GGA-PBEsol run on bare Rh(111), band of the C-H stretch of CH bonded to two C and Rh (the higher in wavenumber of 2 such; 4 modes per cell) at the reacting site after the step RuCp2 → Ru(C5H5)* + C5H5*, 1.0 nm² cell (remark: the product may have lower forms) finished: average length of the bonds undergoing the stretching vibration = 1.095 Å